Simulation summary

* rhombohedral In5Sn (space group R32, No. 155): MACE-MPA-0 (machine-learned potential) elastic constant C11 33.79 GPa, elastic constant C12 31.37 GPa, elastic constant C13 25.48 GPa, elastic constant C33 46.56 GPa, elastic constant C44 -0.05 GPa
* trigonal HgPbSe2 (space group P3m1, No. 156): PET-OMat-S (machine-learned potential) elastic constant C11 41.72 GPa, elastic constant C12 24.33 GPa, elastic constant C13 24.24 GPa, elastic constant C33 43.95 GPa, elastic constant C44 -4.79 GPa
* tetragonal ordered Zr0.75Ti0.25Se2 (space group I-42m, No. 121): MACE-MPA-0 (machine-learned potential) elastic constant C11 100.7 GPa, elastic constant C12 75.51 GPa, elastic constant C13 44.64 GPa, elastic constant C33 100.3 GPa, elastic constant C44 -31.86 GPa
* trigonal LaScO3 (space group P3m1, No. 156): SevenNet-l3i5 (machine-learned potential) (remark: doubtful: the cell is unstable against strain in DFT) elastic constant C11 162.5 GPa, elastic constant C12 129.4 GPa, elastic constant C13 56.47 GPa, elastic constant C33 100.3 GPa, elastic constant C44 48.13 GPa
* In2O3 (space group R-3m): PET-OMAD-S (machine-learned potential) elastic constant C11 173.2 GPa, elastic constant C12 145.5 GPa, elastic constant C13 -0.34 GPa, elastic constant C33 7.52 GPa, elastic constant C44 -5.70 GPa
* hexagonal LiCaSn (space group P6_3/mmc, No. 194): PET-OMAD-S (machine-learned potential) elastic constant C11 44.57 GPa, elastic constant C12 50.69 GPa, elastic constant C13 2.20 GPa, elastic constant C33 101.4 GPa, elastic constant C44 13.05 GPa
* cubic VSi (space group Fm-3m, No. 225): SevenNet-0 (machine-learned potential) elastic constant C11 282.7 GPa, elastic constant C12 48.03 GPa, elastic constant C44 -27.19 GPa
* ZnSiN2 (space group P-6m2): PET-MAD-S 1.6 (machine-learned potential) elastic constant C11 301.3 GPa, elastic constant C12 312.7 GPa, elastic constant C13 13.34 GPa, elastic constant C33 104.6 GPa, elastic constant C44 4.55 GPa
* cubic AgInSn (space group F-43m, No. 216): PET-MAD-S 1.6 (machine-learned potential) elastic constant C11 45.20 GPa, elastic constant C12 48.37 GPa, elastic constant C44 0.40 GPa
* ZrYAg6 (space group R-3m): SevenNet-l3i5 (machine-learned potential) elastic constant C11 131.7 GPa, elastic constant C12 68.38 GPa, elastic constant C13 55.46 GPa, elastic constant C33 85.54 GPa, elastic constant C44 14.63 GPa
* trigonal Cs2NaF3 (space group P-3m1, No. 164): GGA-PBEsol elastic constant C11 35.75 GPa, elastic constant C12 26.24 GPa, elastic constant C13 21.29 GPa, elastic constant C33 48.37 GPa, elastic constant C44 16.97 GPa
* WAl (space group P4/mmm): GGA-PBE (remark: doubtful: the cell is unstable against strain in DFT) elastic constant C11 426.0 GPa, elastic constant C12 69.98 GPa, elastic constant C13 115.9 GPa, elastic constant C33 302.6 GPa, elastic constant C44 78.98 GPa
* cubic Li2O (space group Pn-3m, No. 224): GGA-PBE (remark: doubtful: the cell is unstable against strain in DFT) elastic constant C11 45.38 GPa, elastic constant C12 52.30 GPa, elastic constant C44 32.24 GPa
* hexagonal SnSSe (space group P6_3mc, No. 186), lattice parameters set to MoSSe values: PBE+D3(BJ) elastic constant C11 55.11 GPa, elastic constant C12 38.64 GPa, elastic constant C13 55.52 GPa, elastic constant C33 116.9 GPa, elastic constant C44 -5.73 GPa
* cubic Nb4Ge3C (space group P-43m, No. 215): PET-MAD-S 1.6 (machine-learned potential) elastic constant C11 111.5 GPa, elastic constant C12 103.0 GPa, elastic constant C44 -15.96 GPa
* tetragonal BaO (space group P4/nmm, No. 129): PBE+D3(BJ) (remark: doubtful: the cell is unstable against strain in DFT) elastic constant C11 56.57 GPa, elastic constant C12 107.2 GPa, elastic constant C13 6.02 GPa, elastic constant C33 48.41 GPa, elastic constant C44 13.11 GPa